Calculated properties

Within r2SCAN, O-site N in amorphous In-Zn mixed oxide ([In]:[Zn] = 1:1) (oxygen position formerly bound to one zinc (1.96 Å) and two indium atoms (2.02, 2.14 Å)) (remark: a learned potential made the glass; not checked against measurements, and a related check on crystals missed; one site in one model) is found to have a transition level above valence band (+1/-1) of 0.83 eV.

the TS of the ligand exchange TiI4(g) + BCl3(g) → TiClI3(g) + BCl2I(g) (step 2 of 2 on the singlet surface) was studied in ωB97X-D3(BJ), where its B-I distance (bond that the reaction forms) equals 2.18 Å and its B-I Mayer bond order (bond that the reaction forms) equals 1.02.

Within r2SCAN+rVV10, rock salt Ga0.75Sc0.25N with Lu on 12.5% of the cation sites (stress-free, one quasi-random Ga30Sc12Lu6N48 cell) is found to have a mean Bader charge of Ga of 1.68 e, a mean Bader charge of Sc of 1.92 e, a mean Bader charge of Lu of 1.97 e and a mean Bader charge of N of -1.78 e.

an unsupported 6-cation-layer (001) slab cleaved from ferroelectric o-HfO2 (Pca21) (c as the polar axis, biaxial strain of +1.5%, OH⁻/H⁺ adsorbed on the positive/negative polar surfaces, 1 each per 27 Å²) was studied in one-shot HSE06 on r2SCAN+rVV10 orbitals and geometries (remark: this method missed its lab check; sensitive to the arrangement of H; the k-mesh can miss a band edge), where its ionisation energy (from the bulk band edge, polarization's positive face) equals 7.68 eV and its ionisation energy (from the bulk band edge, polarization's negative face) equals 7.38 eV.

the reaction Al(N(CH3)2)3* + ScCp2Cl* → Al(N(CH3)2)3Cl* + ScCp2* on Al/Sc-terminated Al3Sc(111) was studied in RPBE//rev-vdW-DF2, where its activation barrier from the separately adsorbed reactants equals 1.95 eV.

A substitutional W impurity at the Si site (W_Si) in 4H-SiC (P63mc) (4H, Si(k) site, neutral charge state, 2 unpaired electrons, defect concentration 1×10²⁰ cm⁻³, directionally averaged) was studied in r2SCAN + T-matrix and Boltzmann transport (remark: this method missed its lab check; leaves out scattering by the defect's spin or reorientation), where its lattice thermal conductivity at 300 K (with only the defect's mass change) equals 142 W/(m K) and its lattice thermal conductivity at 300 K (with only the defect's force-constant change) equals 258 W/(m K).

Within r2SCAN+rVV10, the reaction Si-O + H2O → Si-OH + H-O of one molecule with one Si-O bond in SiO2 in the amorphous state (for cleavage of one 1.61 Å bond selected for a low transition-state energy, where the attacked Si has 4 O neighbors and the departing O has 2 Si neighbors, with an Si–O–Si angle of 132°) (remark: barely checked against measurements; a learned potential made the glass; probably about 0.2 eV too low, to judge by coupled cluster on molecules; a higher saddle may lie on the way) is found to have a transition-state energy (relative to the free gas and the empty glass) of 0.36 eV and an activation barrier (from the molecule's lowest state beside the bond) of 0.80 eV.

Within PBEsol on r2SCAN geometries, the model's only Al atom bonded to seven Ti and one Hf in the electrode in a stack of m-HfO2(001) between two Ti3AlC(001) contacts (remark: atoms' shifts narrowly missed their lab check; one small model of the interface; the stack's own moments are left out; the frozen core made Al's shifts 12% off in test molecules) is found to have an initial-state Al 2p binding-energy shift (relative to the mean line inside the electrode) of 0.38 eV.

Within r2SCAN, ordered Si-for-Ge substitution (1 per 2 Ge sites) in Ge (Fd-3m) (neutral GeSi supercell, space group F-43m, (111)[11-2] shear, all other stress components relaxed) is found to have a distance between the Ge-Si neighbours that the load stretches most (at 17.5% shear strain) of 2.441 Å, a distance between the Ge-Si neighbours that the load stretches most (at 21% shear strain) of 2.447 Å, a distance between the Ge-Si neighbours that the load stretches most (at 24.5% shear strain) of 2.452 Å, a distance between the Ge-Si neighbours that the load stretches most (at 28% shear strain) of 2.457 Å, a distance between the Ge-Si neighbours that the load stretches most (at 31.5% shear strain) of 2.464 Å and a distance between the Ge-Si neighbours that the load stretches most (at 35% shear strain) of 2.471 Å.

A substitutional Sb impurity at the Ti site (Sb_Ti) in anatase TiO2 (I41/amd) (at the chemical-potential limit giving the lowest formation energy, Δμ(Sb) = -0.57 eV, Δμ(Ti) = -6.08 eV (elemental references)) was studied in r2SCAN with HSE06 band edges + a hydrogenic model with r2SCAN's band mass (remark: not checked against measurements), where its formation energy with Fermi level at valence band top (charge 0) equals 0.96 eV.

The reaction H(g) → H(surface) on Mo(110) surface carrying 14.3 adsorbed hydrogen atoms per nm², with no termination before adsorption (0.84 nm² supercell) was studied in rev-vdW-DF2//r2SCAN+rVV10 (remark: r2SCAN+rVV10 missed its lab check), where its mean reaction energy (from zero up to this coverage) equals -3.13 eV.

the Cu_Co substitutional defect at the Σ11 (113) symmetric [1-10]-tilt grain boundary in fluorite CoSi2 (1 solute atom per 0.94 nm²) was studied in PBEsol (remark: not checked against measurements), where its segregation energy from a substitutional site in bulk CoSi2 (negative if bound) (most stable site) equals -0.04 eV.